crystal & symmetry & system & method & remark & result \\
\hline
β-gallia & C2/m, #12 & Cl replacing O paired with Zn replacing Ga, most stable configuration of each charge state & HSE06 hybrid DFT & the supercell may bias an open shell's anisotropy; a charge isn't stable at this strain; not checked against measurements & formation enthalpy change of the defect in charge state +1 with -2% equibiaxial strain in the (001) plane, Fermi energy at the valence-band edge 460 meV \\
ordered Hf$_{0.5}$Zr$_{0.5}$O$_{2}$ & Pc, #7 & Si replacing Hf paired with W replacing Hf, alloy with ordered site occupancies, energetically preferred defect structure taken separately for each charge & HSE06 hybrid DFT & the supercell may bias an open shell's anisotropy; it may have changed its form; not checked against measurements & ΔE$_{form}$ (-2% biaxial strain, (001) plane, q = 0) -179 meV; ΔE$_{form}$ (+2% biaxial strain, (001) plane, q = 0) -301 meV \\